According to RPBE-D3(0) on r²SCAN+rVV10 geometries, an individual Kr atom on an unsupported graphene layer without defects (at the top of the permeation barrier) (remark: bonds of the sheet break open) has a size of the largest atomic moment that opposes the main one (in its PAW sphere) of 0.17 μB and a size of the largest atomic moment (in its PAW sphere) of 0.48 μB.
At the HSE06-D3(BJ) on r²SCAN+rVV10 geometries level, one He atom on free-standing pristine monolayer 1H-MoS2 (at the transition state for passing through) shows a size of the largest atomic moment that opposes the main one (in its PAW sphere) of 0.74 μB, a size of the largest atomic moment (in its PAW sphere) of 0.74 μB and a theoretical gap between the filled and empty levels at Γ (in a periodic sheet of 81 atoms) of 1.49 eV.
According to rev-vdW-DF2 on r²SCAN+rVV10 geometries, one NH3 molecule on free-standing graphene with a six-atom hole (one ring) (in its physisorption well) (remark: the molecule can also react with the sheet) has a size of the largest atomic moment that opposes the main one (in its PAW sphere) of 0.52 μB and a size of the largest atomic moment (in its PAW sphere) of 0.52 μB.